IrTe₇Se₃₂ [P1, No. 1]
functional: HSE06
calculated least direct gap: 0.46 eV